DFT-PBEsol predicts that CrHfCN [P4/mmm, #123] has a volume of 10.4 A^3/atom.